Ge$_2$AsTe$_2$ in R3m, #160 | rev-vdW-DF2 | magnetic moment 0.00 Bohr magnetons per atom